Calculated properties

Q: What does PBEsol on HSE06 geometries give for the Cl–Nb complex (Cl_{O}–Nb_{Zr}) in monoclinic zirconium(IV) oxide in P2_1/c, #14 (charge +1, spin 1/2, on the O site with 3 Zr at a mean 2.09 Å, about C1 symmetry, nucleus: Nb with 6 O at 2.03 to 2.20 Å and 1 Cl at 2.37 Å, part of the defect and with the most spin) (remark: not checked against measurements)?
A: The ⁹³Nb quadrupolar coupling constant (C_Q) is 63.5 MHz.

Task: estimate the transition-state theory on r²SCAN+rVV10 result for the reaction O-SiH2(NEt2)* + H2 → O-SiH3* + HNEt2 (co-reactant's ligand exchange; following O-H* + SiH2(NEt2)2 → O-SiH2(NEt2)* + HNEt2; the grafted Si is bonded to one O of the surface) on α-cristobalite SiO2(101) surface with 4.9 single silanol groups/nm² (1.63 nm² cell) (remark: this method missed its lab check on barriers; a lower path may exist).
Answer: log10 of the number of barrier crossings per second per free site from the gas at 1 Torr and 100 °C -21.2, log10 of the number of barrier crossings per second per free site from the gas at 1 Torr and 200 °C -15.9, log10 of the number of barrier crossings per second per free site from the gas at 1 Torr and 300 °C -12.5 and log10 of the number of barrier crossings per second per free site from the gas at 1 Torr and 400 °C -10.1

Task: estimate the r²SCAN+rVV10 result for one NH3 molecule in amorphous Si44O66 (SiOₓ, x = 1.5) (at one cell's bottleneck, in a ring of 10 Si and 4 O atoms, centred 1.7 Å from the nearest atom of the undisturbed glass, closest contact H to O 1.98 Å, at the transition state) (remark: the glass is a bond-switching model; for the intact gas, which may also react with the glass; a lower path may be missing).
Answer: 7th largest harmonic wavenumber of the guest species with the host immobilized 830 cm⁻¹, 8th largest harmonic wavenumber of the guest species with the host immobilized 700 cm⁻¹, 9th largest harmonic wavenumber of the guest species with the host immobilized 430 cm⁻¹, 10th largest harmonic wavenumber of the guest species with the host immobilized 320 cm⁻¹ and 11th largest harmonic wavenumber of the guest species with the host immobilized 250 cm⁻¹

Q: What does r²SCAN on r²SCAN+rVV10 geometries give for an unsupported (0001) nanosheet of 7 cation layers taken from the wurtzite polymorph of AlN (P6_3mc) (2×2 cell, with 3 × (OH⁻ added on the positive face and H⁺ added on the negative face), doped with 1 Sc for Al per 33 Å² cell, dopants in the outermost cation layer at the polarization's positive face) (remark: not checked against measurements; includes a lasting rearrangement of the host)?
A: The solution energy (taking up rock-salt ScN and giving off wurtzite AlN) is -0.573 eV per Sc.